Simulation summary

NbWMo (space group Cmme), at 16 GPa by PBEsol → N(E) within ~0.2 eV of EF 0.481 states/eV per atom, enthalpy difference with respect to the C2/m structure 10.88 meV/atom
ZrMo₃ (space group Fm-3m, cubic) by RPA@r2SCAN → formation enthalpy 0.00 eV/atom
MnAl6Ge2 (space group P-62m), on the lattice of MnAl6Sn2 by PBEsol → calculated E_gap 0.00 eV
Cr₅W₂ (space group I4/mmm, tetragonal) by r2SCAN (remark: doubtful: a missing or small moment may come from starting with too little spin, or none) → formation enthalpy 0.30 eV/atom
Ta2MnPd9 (space group I4/mmm), -1.2% uniaxial strain along [100] by r2SCAN (remark: not the ground state) → N(E) within ~0.4 eV of EF 0.482 states/eV per atom, spin polarization near the Fermi level 6.96 %, largest local magnetic moment (spin contribution) 4.419 μB, ΔE vs. the undeformed cell 1.819 meV/atom, stress along the uniaxial loading direction (positive for tension) -3.274 GPa
Cr2Se2ClI (space group Pmm2) by LDA → calculated E_gap 0.00 eV
MgZnSnAl2 (space group I4mm) by LDA (remark: doubtful: it includes the strain energy of another functional's geometry) → formation enthalpy 0.03 eV/atom
Pb6S3SeTe2 (space group Cm) by PBEsol → average of the 4 shortest interatomic distances from the Pb site 2.972 angstrom